DFT results

We ran r2SCAN + Boltzmann transport on Ta-adsorbed RhAl(110) surface in the CsCl structure, 1 Ta atom per cell (surface cell area 100 Å²) (remark: this method missed its lab check on pure metals; a wider cell would probably scatter more) and found that its diffuse scattering fraction 1 - p (0 for specular scattering) is 0.324, its ⟨Δρ·d⟩ per surface, average over current directions, thick film is 9.16 μΩ cm nm, its excess resistivity × film thickness per surface, thick-film limit, for current flow along [001] is 11.85 μΩ cm nm, its excess resistivity × film thickness per surface, thick-film limit, for current flow along [1-10] is 6.48 μΩ cm nm, its σ_diff per defect is 22.2 Å² and its rise in ρd above the clean-surface value, normalised to one defect per nm² is 6.29 μΩ cm nm.
We ran r2SCAN on polar o-phase (Pca21) Hf0.5Zr0.5O2 containing uncompensated O vacancies at a site concentration of 3.12% (single-domain (111) epitaxial film at -2% in-plane biaxial strain, single Hf16Zr16O62 SQS, 1 ∥ long axis, 3 ∥ polarization defined relative to the fluorite phase) (remark: not checked against measurements) and found that its elastic stiffness coefficient c44 (Voigt notation) is 94 GPa, its elastic stiffness coefficient c55 (Voigt notation) is 98 GPa and its elastic stiffness coefficient c66 (Voigt notation) is 138 GPa.